Calculated properties

At the r2SCAN+U level, Na3BaEu2BiSb2 (Amm2) shows a maximum magnon velocity v_max of 1.0 km s⁻¹ and a minimum spin-wave velocity of 0.84 km s⁻¹.